Task: estimate the HSE06 on r²SCAN geometries result for a Zn atom (neighbours O at 1.91, 1.98, 2.00 and 2.04 Å; nearest metal Zn at 2.73 Å; 3.41 Å from the defect) at interstitial H (charge 0; as H on metal; nearest metals Zn at 1.7 Å, Ga at 1.9 Å, Ga at 2.7 Å, Zn at 2.9 Å and Ga at 2.9 Å) in amorphous Ga-Zn oxide (Ga:Zn = 1:2) (remark: a learned potential made the glass; the structure isn't a minimum in HSE06; the isotropic part lacks core polarization; this form is never the stable one in HSE06).
Answer: isotropic ⁶⁷Zn hyperfine coupling -5.5 MHz, principal ⁶⁷Zn hyperfine value (smallest in size) -4.8 MHz, principal ⁶⁷Zn hyperfine value (middle in size) -5.6 MHz and principal ⁶⁷Zn hyperfine value (largest in size) -6.2 MHz

Q: What does DFT (r2SCAN) give for a Zn atom (neighbours O at 1.90, 2.00, 2.02 and 2.11 Å; H at 1.78 Å; nearest metal Ga at 2.83 Å; 1.78 Å from the defect) at interstitial H (charge 0; as H on metal; nearest metals Zn at 1.8 Å, Zn at 1.8 Å, Zn at 2.5 Å, Zn at 2.6 Å and Ga at 2.8 Å) in amorphous InGaZnO4 of low density (5.53 g/cm³) (remark: a learned potential made the glass; the structure isn't a minimum in HSE06; the isotropic part lacks core polarization; this form is never the stable one in HSE06)?
A: The isotropic ⁶⁷Zn hyperfine coupling is -55.0 MHz, the principal ⁶⁷Zn hyperfine value (smallest in size) is -37.3 MHz, the principal ⁶⁷Zn hyperfine value (middle in size) is -57.2 MHz and the principal ⁶⁷Zn hyperfine value (largest in size) is -70.6 MHz.

Task: estimate the DFT (r2SCAN) result for a Zn atom (neighbours O at 1.93, 1.94, 1.96 and 2.03 Å; nearest metal Zn at 2.91 Å; 4.52 Å from the defect) at interstitial H (charge 0; as H on metal; nearest metals Zn at 1.7 Å, In at 2.3 Å, In at 2.5 Å, In at 3.1 Å and Zn at 3.2 Å) in amorphous indium gallium zinc oxide with an atomic ratio of In:Ga:Zn = 5:1:6 (remark: a learned potential made the glass; the structure isn't a minimum in HSE06; the isotropic part lacks core polarization; this form is never the stable one in HSE06).
Answer: isotropic ⁶⁷Zn hyperfine coupling -3.6 MHz, principal ⁶⁷Zn hyperfine value (smallest in size) -2.2 MHz, principal ⁶⁷Zn hyperfine value (middle in size) -3.3 MHz and principal ⁶⁷Zn hyperfine value (largest in size) -5.3 MHz

Q: What does HSE06 on r²SCAN geometries give for a Zn atom (neighbours O at 1.89, 1.89 and 1.98 Å; nearest metal Zn at 2.65 Å; 4.63 Å from the defect) at an O vacancy holding one H (charge 0; as H on metal; the missing O was bonded to 1 In, 1 Ga and 2 Zn; nearest metals Zn at 1.9 Å, Ga at 2.0 Å, In at 2.1 Å, Zn at 2.3 Å and Zn at 3.4 Å) in amorphous indium gallium zinc oxide with an atomic ratio of In:Ga:Zn = 1:1:2 (remark: not checked against measurements; a learned potential made the glass; it may ionize in a larger cell; the isotropic part lacks core polarization; this form is never the stable one in HSE06)?
A: The isotropic ⁶⁷Zn hyperfine coupling is 79.1 MHz, the principal ⁶⁷Zn hyperfine value (smallest in size) is 71.9 MHz, the principal ⁶⁷Zn hyperfine value (middle in size) is 72.9 MHz and the principal ⁶⁷Zn hyperfine value (largest in size) is 92.5 MHz.

Task: estimate the HSE06 on r²SCAN geometries result for a Zn atom (neighbours O at 1.91, 1.99 and 2.06 Å; nearest metal Zn at 2.87 Å; 1.91 Å from the defect) at an O vacancy (charge +1; the missing O was bonded to 4 Zn; nearest metals Zn at 1.9 Å, Zn at 1.9 Å, Zn at 2.1 Å, Zn at 2.8 Å and Ga at 3.3 Å) in amorphous Ga-Zn oxide (Ga:Zn = 1:1) (remark: not checked against measurements; a learned potential made the glass; the isotropic part lacks core polarization; this form is never the stable one in HSE06).
Answer: isotropic ⁶⁷Zn hyperfine coupling 199 MHz, principal ⁶⁷Zn hyperfine value (smallest in size) 190 MHz, principal ⁶⁷Zn hyperfine value (middle in size) 195 MHz and principal ⁶⁷Zn hyperfine value (largest in size) 212 MHz

Q: What does LAK on r²SCAN geometries give for a Zn atom (neighbours O at 1.93, 1.98, 2.01 and 2.33 Å; nearest metal Zn at 2.73 Å; 3.74 Å from the defect) at an O vacancy (charge +1; the missing O was bonded to 2 Ga and 1 Zn; nearest metals Ga at 1.7 Å, Zn at 2.6 Å, Zn at 3.1 Å, Ga at 3.2 Å and Zn at 3.5 Å) in amorphous indium gallium zinc oxide with an atomic ratio of In:Ga:Zn = 1:3:6 (remark: not checked against measurements; a learned potential made the glass; the isotropic part lacks core polarization; this form is never the stable one in HSE06)?
A: The isotropic ⁶⁷Zn hyperfine coupling is 11.1 MHz, the principal ⁶⁷Zn hyperfine value (smallest in size) is 11.0 MHz, the principal ⁶⁷Zn hyperfine value (middle in size) is 11.0 MHz and the principal ⁶⁷Zn hyperfine value (largest in size) is 11.3 MHz.

Task: estimate the HSE06 on r²SCAN geometries result for a Zn atom (neighbours O at 1.88, 1.93 and 1.93 Å; nearest metal Ga at 3.09 Å; 2.0 Å from the defect) at an O vacancy (charge +1; the missing O was bonded to 1 In, 1 Ga and 1 Zn; nearest metals Ga at 2.0 Å, Zn at 2.0 Å, In at 2.9 Å, Ga at 3.1 Å and Ga at 3.2 Å) in amorphous In-Ga-Zn oxide (In:Ga:Zn = 1:2:1) (remark: not checked against measurements; a learned potential made the glass; the isotropic part lacks core polarization; this form is never the stable one in HSE06).
Answer: isotropic ⁶⁷Zn hyperfine coupling 103 MHz, principal ⁶⁷Zn hyperfine value (smallest in size) 96.0 MHz, principal ⁶⁷Zn hyperfine value (middle in size) 97.0 MHz and principal ⁶⁷Zn hyperfine value (largest in size) 117 MHz

Q: What does HSE06 on r²SCAN geometries give for a Zn atom (neighbours O at 1.90, 1.97, 2.05 and 2.06 Å; H at 1.78 Å; nearest metal Zn at 2.96 Å; 1.78 Å from the defect) at interstitial H (charge 0; as H on metal; nearest metals Zn at 1.8 Å, Zn at 1.8 Å, Ga at 3.1 Å, In at 3.1 Å and Zn at 3.2 Å) in amorphous indium gallium zinc oxide with an atomic ratio of In:Ga:Zn = 1:1:4 (remark: a learned potential made the glass; the structure isn't a minimum in HSE06; the isotropic part lacks core polarization; this form is never the stable one in HSE06)?
A: The isotropic ⁶⁷Zn hyperfine coupling is -62.0 MHz, the principal ⁶⁷Zn hyperfine value (smallest in size) is -47.4 MHz, the principal ⁶⁷Zn hyperfine value (middle in size) is -61.1 MHz and the principal ⁶⁷Zn hyperfine value (largest in size) is -77.4 MHz.

Q: What does HSE06 on r²SCAN geometries give for a Zn atom (neighbours O at 1.94, 1.94 and 1.98 Å; nearest metal Zn at 2.93 Å; 1.85 Å from the defect) with the most spin in its sphere at an O vacancy (charge +1; the missing O was bonded to 1 In and 3 Zn; nearest metals Zn at 1.9 Å, Zn at 2.0 Å, Zn at 2.4 Å, In at 2.6 Å and Zn at 3.1 Å) in amorphous In-Zn-O with In:Zn = 1:3 (remark: not checked against measurements; a learned potential made the glass; it may ionize in a larger cell; the isotropic part lacks core polarization; this form is never the stable one in HSE06)?
A: The isotropic ⁶⁷Zn hyperfine coupling is 172 MHz, the principal ⁶⁷Zn hyperfine value (smallest in size) is 164 MHz, the principal ⁶⁷Zn hyperfine value (middle in size) is 166 MHz and the principal ⁶⁷Zn hyperfine value (largest in size) is 184 MHz.

Q: What does DFT (r2SCAN) give for a Zn atom (neighbours O at 1.96, 1.97, 2.10 and 2.11 Å; H at 1.74 Å; nearest metal Zn at 2.93 Å; 1.74 Å from the defect) at interstitial H (charge 0; as H on metal; nearest metals Zn at 1.7 Å, Zn at 1.8 Å, In at 2.3 Å, In at 2.7 Å and Zn at 3.5 Å) in amorphous In-Zn-O with In:Zn = 1:2 (remark: a learned potential made the glass; the isotropic part lacks core polarization; this form is never the stable one in HSE06)?
A: The isotropic ⁶⁷Zn hyperfine coupling is 4.7 MHz, the principal ⁶⁷Zn hyperfine value (smallest in size) is -2.4 MHz, the principal ⁶⁷Zn hyperfine value (middle in size) is -4.3 MHz and the principal ⁶⁷Zn hyperfine value (largest in size) is 20.7 MHz.

Task: estimate the LAK on r²SCAN geometries result for a Zn atom (neighbours O at 1.88, 1.90, 2.03 and 2.07 Å; nearest metal Zn at 2.86 Å; 2.54 Å from the defect) at an O vacancy (charge +1; the missing O was bonded to 2 Ga and 2 Zn; nearest metals Ga at 1.8 Å, Zn at 2.1 Å, Ga at 2.4 Å, Zn at 2.5 Å and Ga at 3.4 Å) in amorphous Ga-Zn-O with Ga:Zn = 2:1 (remark: not checked against measurements; a learned potential made the glass; the isotropic part lacks core polarization; this form is never the stable one in HSE06).
Answer: isotropic ⁶⁷Zn hyperfine coupling -11.0 MHz, principal ⁶⁷Zn hyperfine value (smallest in size) -10.2 MHz, principal ⁶⁷Zn hyperfine value (middle in size) -10.5 MHz and principal ⁶⁷Zn hyperfine value (largest in size) -12.3 MHz

Q: What does DFT (r2SCAN) give for a Zn atom (neighbours O at 1.98, 2.02, 2.07 and 2.11 Å; H at 1.78 Å; nearest metal Zn at 2.94 Å; 1.78 Å from the defect) at interstitial H (charge 0; as H on metal; nearest metals Zn at 1.7 Å, Zn at 1.8 Å, Zn at 3.1 Å, Zn at 3.3 Å and Ga at 3.3 Å) in amorphous Ga-Zn-O with Ga:Zn = 1:5 (remark: a learned potential made the glass; the structure isn't a minimum in HSE06; the isotropic part lacks core polarization; this form is never the stable one in HSE06)?
A: The isotropic ⁶⁷Zn hyperfine coupling is -40.4 MHz, the principal ⁶⁷Zn hyperfine value (smallest in size) is -33.7 MHz, the principal ⁶⁷Zn hyperfine value (middle in size) is -34.5 MHz and the principal ⁶⁷Zn hyperfine value (largest in size) is -53.1 MHz.

Task: estimate the DFT (r2SCAN) result for a Zn atom (neighbours O at 1.91, 1.94, 1.99 and 2.00 Å; nearest metal Zn at 2.88 Å; 5.05 Å from the defect) at an O vacancy (charge +1; the missing O was bonded to 4 Zn; nearest metals Zn at 1.9 Å, Zn at 1.9 Å, Zn at 2.0 Å, Zn at 2.1 Å and Zn at 3.5 Å) in amorphous In-Zn-O with In:Zn = 1:5 (remark: not checked against measurements; a learned potential made the glass; it may ionize in a larger cell; the isotropic part lacks core polarization; this form is never the stable one in HSE06).
Answer: isotropic ⁶⁷Zn hyperfine coupling 16.6 MHz, principal ⁶⁷Zn hyperfine value (smallest in size) 15.2 MHz, principal ⁶⁷Zn hyperfine value (middle in size) 15.8 MHz and principal ⁶⁷Zn hyperfine value (largest in size) 18.8 MHz

Q: What does HSE06 on r²SCAN geometries give for a Zn atom (neighbours O at 1.96, 2.04, 2.13, 2.19 and 2.29 Å; nearest metal Zn at 2.77 Å; 4.29 Å from the defect) at interstitial H (charge 0; as H on metal; nearest metals Zn at 1.7 Å, Ga at 2.8 Å, Ga at 2.8 Å, Zn at 3.0 Å and Zn at 3.1 Å) in amorphous indium gallium zinc oxide with an atomic ratio of In:Ga:Zn = 1:3:2 (remark: a learned potential made the glass; the structure isn't a minimum in HSE06; the isotropic part lacks core polarization; this form is never the stable one in HSE06)?
A: The isotropic ⁶⁷Zn hyperfine coupling is -1.3 MHz, the principal ⁶⁷Zn hyperfine value (smallest in size) is 0.5 MHz, the principal ⁶⁷Zn hyperfine value (middle in size) is -1.9 MHz and the principal ⁶⁷Zn hyperfine value (largest in size) is -2.4 MHz.